## BaGa2Te4 [No. 66]
r²SCAN+rVV10 results
K_0: 25 GPa

## Ge2B2O5 [No. 1]
r²SCAN results
CBM effective mass: 1.40 mₑ

## RbNa2NiO2 [No. 139]
r²SCAN results
electric field gradient V_zz at O: -4.03 ×10²¹ V/m²
EFG asymmetry parameter η at the O site: 0.04
O NQCC (absolute value): 2.49 MHz
highest O NQR frequency: 0.748 MHz

## ordered Hf0.5Ti0.5Si [No. 11]
r²SCAN results
n(Hf 5d) per atom summed over filled states: 3.4
centroid of the occupied Hf 5d PDOS (E_F = 0): -2.80 eV
n(Ti 3d) per atom summed over filled states: 3.0
centroid of the occupied Ti 3d PDOS (E_F = 0): -1.96 eV
n(Si 3p) per atom summed over filled states: 2.9
centroid of the occupied Si 3p PDOS (E_F = 0): -4.05 eV